Simulation summary

crystal & system & method & remark & log10 permeability in mol/(m s Pa) at 200 °C (dilute-gas limit, median of 5 cells) & log10 permeability in mol/(m s Pa) at 400 °C (dilute-gas limit, median of 5 cells) & log10 permeability in mol/(m s Pa) at 900 °C (dilute-gas limit, median of 5 cells) \\
\hline
amorphous Si40O70 cell representing SiOₓ at x = 1.75 & one NH3 molecule & transition-state theory on PBE0-D3(BJ) on r2SCAN+rVV10 geometries & not checked against measurements; the glass is a bond-switching model; uncertain by an order of magnitude or more; a real film may be far more permeable; in some cells a lower path may be missing & -21.9 & -20.1 & -18.2 \\